crystal & space group & case & functional & remark & result \\
\hline
GaSc$_2$N$_3$ & Immm & - & GGA-PBEsol & doubtful & softest optical mode frequency at q = 0 (negative if unstable) 98.75 cm^-1 \\
Zr2TiN3 & P21/m & +1% biaxial strain in the (010) plane & SevenNet-0 (machine-learned potential) & - & mean atomic volume 11.6 Å³/atom \\
GaSe (gallium selenide) & - & atomically thin sheet & r²SCAN & - & ionisation energy 6.05 eV \\
SnGeSi$_2$O$_8$ & Cmm2 & - & GGA-PBE & - & a 6.205 Å; lattice parameter b 6.349 Å; c lattice constant 5.808 Å; crystal density 5.450 g cm⁻³; average nearest-neighbor distance ⟨d$_{NN}$⟩ 1.829 Å; shortest center-to-vertex distance in the Si coordination polyhedron 1.781 Å \\